{"compound": "α-AlF3(01-12) with one added AlF3 unit", "system": "added Al atom (originally bonded to 5 F) carrying 3 tfac (the surface has 3 F fewer; tfac = trifluoroacetylacetonate), 1.92 nm² cell", "method": "r2SCAN+rVV10", "remark": "a state may be metastable", "Bader charge of the Al atom [e]": 2.64, "total Bader charge on the ligands [e]": -2.57, "outward relaxation of the Al atom [angstrom]": 0.69, "d_min(Al–surface) [angstrom]": 1.82, "no. of Al-surface bonds left": 2}
{"compound": "cubic La2O3", "space_group": "Ia-3", "system": "Al on La's site, on the 24d site with 6 O neighbours at a mean 2.45 Å", "method": "DFT (r2SCAN)", "remark": "this charge state isn't settled", "Bader charge of the Al atom in charge state +3 [e]": 2.57}